Task: estimate the PBEsol result for YNbO4 (yttrium niobate) (space group P2/c).
Answer: transverse speed of sound in a polycrystal 3.505 km/s and elastic Debye temperature 509.5 K

Q: What does PBE give for LaLuO3 (lanthanum lutetium oxide) (space group P3m1) (ε_biax = +0.5% in the (0001) plane)?
A: The energy relative to the unstrained cell is 0.455 meV/atom and the mean in-plane stress, positive in tension is 1.155 GPa.

Task: estimate the PET-OMat-S (machine-learned potential) result for ZnHgSeTe (space group P3m1) (on the lattice of CdHgSeTe).
Answer: bulk modulus 24 GPa

Q: What does PBE+D3(BJ) give for BiCuSe2 (space group Pmmn) (ε_biax = +2.4% in the (010) plane)?
A: The volume is 23 Å³/atom.

Task: estimate the MACE-MPA-0 (machine-learned potential) result for ordered Hf0.5Zr0.5NbO4 (space group Cm).
Answer: lowest optical phonon at the zone centre (negative if imaginary) 67.15 cm⁻¹

Task: estimate the PBEsol result for PtPdSi2 (space group P21/m).
Answer: shortest distance from Pt to its first shell of neighbours 2.430 Å and longest distance from Pt to its first shell of neighbours 2.916 Å

Q: What does PBEsol give for GeSi2 (space group P3m1) (ε_biax = -0.8% in the (11-20) plane) (remark: without LO-TO splitting)?
A: The top optical phonon is 492 cm-1.

Q: What does MACE-MPA-0 (machine-learned potential) give for Ge2TiSnO6 (space group R3m)?
A: The elastic constant C44 is 15.13 GPa.

Task: estimate the PBEsol result for Ge2SbPO (space group Cm) (-2.25% biaxial strain in the (100) plane).
Answer: calculated band gap 0.0 eV

Q: What does rVV10 give for ordered InCl0.5I0.5 (space group Amm2) (+3.6% (001) biaxial strain, out-of-plane dimension fixed)?
A: The hole mass (harmonic mean over directions) is 0.389 m_e, the energy relative to the unstrained cell is 11.03 meV/atom and the mean in-plane stress, positive in tension is 1.321 GPa.

Task: estimate the PBE result for Ta2O5 (space group Pmm2).
Answer: calculated band gap 2.0 eV
Measurements on Ta2O5 (phase not stated) find a band gap of 3.9 eV.

Q: What does PET-OMat-S+D3(BJ) (machine-learned potential) give for CdZnO2 (space group P3m1) (at 5 GPa)?
A: The lowest optical phonon at the zone centre (negative if imaginary) is 56.29 cm⁻¹.